First-principles data

| Crystal | Symmetry | System | Method | Remark | Result |
|---|---|---|---|---|---|
| ordered Cd0.5Zn0.5Te | P-4m2, no. 115 | uniaxially strained by +3% along [110] | HSE06+BSE | - | median energy of the optical transitions 3.933 eV |
| SrInAlF6 | P312, no. 149 | - | DFT-PBEsol | - | formation energy -3.17 eV/atom |
| Ta3MoSi2 | Fmm2, no. 42 | - | WC | - | calculated band gap 0.00 eV |
| PbNiC2O6 | R-3m, no. 166 | - | LAK | - | largest spin moment on one atom 1.753 μB |
| Nb2S5 | C2/m, no. 12 | - | DFT-PBEsol | - | mean distance from the S site to its first shell of neighbours 2.368 Å |
| Rb3KCu2Sb2 | Pm, no. 6 | -3.6% axial strain along [100] at fixed cross-section | DFT-r2SCAN | doubtful | hole mass (harmonic mean over directions) 1.940 m_e |
| Sc5SeP4 | R-3m | - | DFT-PBEsol | - | density of states within about 0.2 eV of the Fermi level 0.214 states/eV per atom; shear modulus (Hill average) 66.68 GPa; Young's modulus (Hill average) 163.8 GPa; elastic constant C11 186.5 GPa; elastic constant C12 50.09 GPa; elastic constant C13 66.35 GPa |
| L12 ScIr3 | Pm-3m | - | DFT-HSE06 | - | bulk modulus 271 GPa |